Simulation summary

LiCa2NSe (space group P4/mmm) was studied in DFT-r2SCAN, where its D_calc equals 3.228 g/cm³, its mean nearest-neighbour distance equals 2.389 Å, its length of lattice vector a equals 4.806 Å, its lattice parameter c equals 4.010 Å and its average of the 12 shortest interatomic distances from the Se site equals 3.219 Å.
NbVMoO8 (space group Cm) was studied in DFT-r2SCAN, where its D_calc equals 4.112 g/cm³, its mean nearest-neighbour distance equals 1.769 Å, its length of lattice vector a equals 19.75 Å, its lattice parameter b equals 3.721 Å, its β (conventional cell) equals 90.62 degrees and its average distance from V to its 5 nearest neighbors equals 1.851 Å.
Within DFT-r2SCAN, TaSi2CGe2 (space group Imm2) is found to have a D_calc of 6.161 g/cm³, a mean nearest-neighbour distance of 2.162 Å, a length of lattice vector a of 3.172 Å, a lattice parameter b of 3.855 Å, a lattice parameter c of 17.38 Å and an average of the 2 shortest interatomic distances from the Ta site of 2.096 Å.
Within DFT-PBEsol, WCu2Al (space group P4/mmm) is found to have a D_calc of 10.77 g/cm³, a mean nearest-neighbour distance of 2.551 Å, a length of lattice vector a of 2.765 Å, a lattice parameter c of 6.815 Å and an average of the 12 shortest interatomic distances from the Cu site of 2.652 Å.